Calculated properties

crystal	space group	system	theory	remark	result
CaPdZnGa	R3m	(11-20) surface, 6.5 Å film	PBEsol	-	vacuum work function 3.35 eV
Mg₂WPd₉	P4/mmm	substitutional aluminum on the magnesium site, 1 in 8	r2SCAN+SOC	doubtful: it includes the strain energy of another functional's geometry	substitution energy E_sub -0.63 eV
SrPtSb	P6̄m2	(112̄0) face, 4.5 Å film	LDA	doubtful	density of electronic states g(E) within roughly 0.2 eV on either side of the Fermi level 0.832 states/eV per atom
La₂YIn₃Te₆	C2/m	(010) face, 20.0 Å film	PBEsol	-	ionisation energy 3.38 eV
Sc2Ru3Al	Cmmm	(100) surface, 6.5 Å film	r2SCAN+SOC	-	calculated VBM–CBM gap 0.00 eV
Ba2MnS3	Pnma	neutral Ba vacancy (10-fold site), 48-atom cell, from the pure elements	PBEsol	not the ground state	E_f 5.24 eV
inverse Heusler Mn₂CoSb	-	(110) face, 8.3 Å film	PBEsol+DMFT	-	calculated VBM–CBM gap 0.00 eV
SrMgCu₂Ga₂	C2/m	substitutional zinc on the magnesium site, 1 in 4	HSEsol	-	density of electronic states g(E) within roughly 0.4 eV on either side of the Fermi level 0.323 states/eV per atom
HfCo₆Zn₅	-	(010) slab, about 12 Å thick ({110} on the underlying cubic axes), with Hg for the outermost Zn	WC	-	net spin moment 0.32 μB per atom
Ti₂Pt₂SSe₇	P3m1	neutral sulfur-on-selenium antisite (site 2 of 7), 36-atom cell	mBEEF	-	density of electronic states g(E) within roughly 0.4 eV on either side of the Fermi level 0.312 states/eV per atom
LiCl₂	P1̄	(100) face, 17.5 Å film	SG4	-	electron affinity (EA) 4.15 eV
La₄Cu₂O	I4/mmm	substitutional fluorine on the oxygen site, 1 in 5	HSEsol	-	density of electronic states g(E) within roughly 0.4 eV on either side of the Fermi level 0.630 states/eV per atom
HfZr4Se10	C2/m	Cl substituting for Se (site 3 of 5), 1 in 30	r2SCAN+D3(BJ)	-	a 14.01 Å; lattice parameter b 3.765 Å; length of lattice vector c 14.44 Å; average nearest-neighbor distance at the 3-coordinate dopant site 2.719 Å; relative change in mean atomic volume -0.388 %
TaNb₂MoS₈	Pmm2	-	OFR2	-	density of electronic states g(E) within roughly 0.4 eV on either side of the Fermi level 0.570 states/eV per atom
Pb₂AuI₇	P1̄	(100) face, 4.3 Å film	PBEsol	-	calculated VBM–CBM gap 0.77 eV
W₂Ir₅Pt	Amm2	neutral tungsten monovacancy (site 2 of 2), 32-atom cell, from the pure elements	r2SCAN-L	doubtful: it includes the strain energy of another functional's geometry	E_f 1.47 eV
Mg₃BeC₂	Pn3̄m	-	r2SCAN+D3(BJ)	-	formation enthalpy 0.24 eV/atom
ScPt₅Pd₂	C2/m	substitutional nickel on the platinum site (next to 8 Pt and 4 Sc), 1 in 20	PBEsol	-	density of electronic states g(E) within roughly 0.4 eV on either side of the Fermi level 0.914 states/eV per atom; DOS spin polarization near E_F -3.13 %; net μ_spin per cell 1.518 μ_B; largest on-site spin moment 0.550 μ_B
Cd₂GeSiP₄	I4̄	-	PBEsol	-	elastic modulus C33 103.3 GPa; elastic modulus C44 51.78 GPa; Poisson's ratio (Voigt–Reuss–Hill average) 0.288; aggregate compressional wave velocity V_P 5.469 km/s; aggregate shear-wave velocity V_S 2.986 km/s; Debye characteristic temperature from elastic data 356.2 K
Ru₃Rh	Imm2	(100) face, 8.1 Å film	r2SCAN+SOC	doubtful: it includes the strain energy of another functional's geometry	specific surface energy 3.43 J m-2
Au₂GeBi₂	P1̄	(010) face, 12.0 Å film	vdW-DF3-opt1	-	calculated VBM–CBM gap 0.00 eV
Ca₆MgGa	C2/m	substitutional zinc on the gallium site, 1 in 4	PBEsol	-	density of electronic states g(E) within roughly 0.4 eV on either side of the Fermi level 0.918 states/eV per atom
SrIr₅Zn₇	C2	-	HISS	-	density of electronic states g(E) within roughly 0.4 eV on either side of the Fermi level 0.333 states/eV per atom
SiGe	P6̄m2	(0001) face, 12.9 Å film, hydrogen-capped	r2SCAN	-	electron affinity (EA) 3.56 eV